First-principles data

| formula | theory | remark | n-type Schottky barrier [eV] | p-type Schottky barrier [eV] |
|---|---|---|---|---|
| Be on top of ZnTe (001) | r2SCAN with HSE06 band edges | this method failed a lab check: a barrier's change between two contacts on one III–V crystal; this method failed a lab check: a barrier's change between two nitrides or other such compounds on Si or Ge | 1.33 | 0.625 |